crystal & space group & system & functional & remark & result & expt. \\
\hline
WMoO6 & Pmc21 & sheet, 1 layer & r2SCAN+rVV10 & - & cleavage energy 0.43 J m-2 & - \\
rhombohedral ZIS & - & - & PBE+D3 & - & enthalpy of formation -0.70 eV/atom & - \\
BiSbGa$_2$Te$_6$ & P1, no. 1 & As$_\text{Te}$ center (site 4 of 6), 1 in every 18 substituted & PBE+D3(BJ) & - & length of lattice vector a 4.193 Å; lattice parameter b 7.038 Å; c-axis lattice parameter 10.94 Å; mean distance between the dopant and its 3 nearest neighbours 2.582 Å; volumetric strain based on volume per atom -2.692 % & - \\
InGa$_3$As$_2$Sb$_2$ & P3m1, no. 156 & - & r2SCAN+D3(BJ) & doubtful: it includes the strain energy of another functional's geometry & enthalpy of formation -0.23 eV/atom & - \\
ordered Hf$_{0.5}$Zr$_{0.5}$O$_2$ & P2$_1$/m, no. 11 & Li$_\text{i}^{0}$ center, 24-atom simulation cell & DFT (PBE) & - & largest atomic shift in the host crystal 0.317 Å & - \\
Al2InGaSe4 & I222 & - & r2SCAN meta-GGA & - & average distance between Al and its 4 nearest neighbours 2.815 Å & - \\
cadmium zinc oxide CdZn$_2$O$_3$ & P31m, no. 157 & - & DFT (PBEsol) & doubtful: the gap is so narrow that the bands may be crossed or inverted & calculated band gap 0.13 eV & - \\
Hf$_4$CN$_2$(100) surface & I$\bar{4}$m2, no. 119 & 9.0 Å thick film & DFT (PBE) & - & density of states N(E) averaged over approximately E$_F$ ± 0.2 eV 0.453 states/eV per atom & - \\
ordered Si$_{0.5}$Sn$_{0.5}$ & Cm, no. 8 & - & DFT (PBEsol) & - & volume per atom 26.6 A^3/atom & - \\
TiMo3CN3 & P3m1 & neutral Mo vacancy (site 3 of 3), 32-atom cell, from the pure elements & PET-OMAD-S (machine-learned potential) & - & E$_f$ 2.39 eV & - \\
Ca$_2$CuO$_3$ (dicalcium cuprate) & Immm, no. 71 & (001) face, 12.0 Å thick film & DFT (PBEsol) & - & surface formation energy 0.86 J m-2 & - \\
ordered In$_{0.75}$Ga$_{0.25}$Sb & P$\bar{4}$3m, no. 215 & - & PET-MAD-S 1.6 (machine-learned potential) & - & volume per atom 33.4 A^3/atom & - \\
rhombohedral SSb$_2$SeTe & R3m, #160 & isolated sheet, 1 layer & r2SCAN+D3(BJ) & - & cleavage energy 0.36 J m-2 & - \\
ordered WS$_{1.5}$Se$_{0.5}$ & Cm, no. 8 & 2D sheet, 2L & DFT (PBEsol) & - & harmonic average of the effective mass of holes over crystal directions 0.903 m₀ & - \\
CsRbGeF6 & F-43m & (110) surface, 9.5 Å film & HSE06@PBE & - & calculated minimum direct energy gap 8.107 eV & - \\
half-Heusler NiMnSb(110) surface & - & 4.2 Å thick film & DFT (PBEsol) & doubtful: the average over energy may be far from the value at the Fermi level itself, and can even change the other way & spin polarization P close to the Fermi level 58.47 % & - \\
intermetallic RuCuAl$_4$ & I422, no. 97 & - & r2SCAN meta-GGA & - & enthalpy of formation -0.33 eV/atom & - \\
intermetallic Li$_9$Al$_4$ & C2/m, no. 12 & - & r2SCAN+D3(BJ) & - & density of states N(E) averaged over approximately E$_F$ ± 0.4 eV 0.237 states/eV per atom & - \\
ZnTe & F-43m & - & PBEsol+D3(BJ)-ATM & - & incompressibility 55 GPa & bulk modulus = 51 GPa (zincblende) \\
L11 silver antimony telluride & - & Mg$_\text{Ag}$ center, 1 in every 7 substituted & MACE-MPA-0 (machine-learned potential) & - & substitution energy -1.15 eV & - \\
diamond cubic Si & Fd-3m & (111) surface, 6.3 Å film, hydrogen-capped & HSE06 hybrid DFT & - & calculated band gap 2.14 eV & bulk Si (adamantine, Fd-3m): band gap = 1.12 eV (300 K) \\
intermetallic Pt$_2$Ni$_3$ & C2/m, no. 12 & - & DFT (PBE) & - & shortest interatomic distance d$_{min}$ 2.567 Å & - \\
Ge2As2Te5 & P-3m1 & Sb substituting for Te (next to 6 Ge), 1 in 20 & r2SCAN meta-GGA & doubtful: it includes the strain energy of another functional's geometry & substitution energy 0.72 eV & - \\
ordered Ba$_{0.5}$Sr$_{1.5}$S$_3$ & Imm2, no. 44 & - & DFT (PBEsol) & - & mixing enthalpy with respect to I41md Ba$_2$S$_3$ and I41md Sr$_2$S$_3$ 12.59 meV atom⁻¹ & - \\
titanium niobium aluminum carbide TiNbAlC & P$\bar{3}$m1, no. 164 & (10$\bar{1}$0) face, 8.0 Å thick film & DFT (PBEsol) & - & calculated band gap 0.00 eV & - \\
hexagonal nickel(II) telluride & - & - & revPBE & - & density of states N(E) averaged over approximately E$_F$ ± 0.2 eV 0.613 states/eV per atom & - \\
Pt$_5$NiGe$_3$Si(010) surface & Amm2, no. 38 & 6.9 Å thick film & DFT (PBEsol) & - & vacuum work function 4.93 eV & - \\
LiBC$_5$(010) surface & Amm2, no. 38 & 11.5 Å thick film & DFT (PBE) & - & ⟨d$_{NN}$⟩ 1.528 Å; separation of the film's two opposite outermost atomic planes 10.25 Å; shortest interatomic distance d$_{min}$ 1.253 Å & - \\
ordered W$_{0.5}$Mo$_{0.5}$N & P3m1, no. 156 & - & DFT (PBEsol) & - & incompressibility 302 GPa & - \\
CdZn2Se3 & P3m1 & (11-20) surface, 6.2 Å film & HSE06@PBE & - & EA 3.80 eV & - \\
Y$_3$C$_2$I & P$\bar{3}$m1, no. 164 & - & DFT (PBE) & - & CBM effective mass 0.32 m₀ & - \\
ordered Sn$_{0.5}$Ge$_{0.25}$Si$_{0.25}$ & R3m, no. 160 & - & GFN1-xTB (tight binding) & - & elastic stiffness coefficient c$_{44}$ 20.14 GPa; Hill-averaged Poisson ratio 0.346; Vickers hardness predicted by an empirical model 3.477 GPa & - \\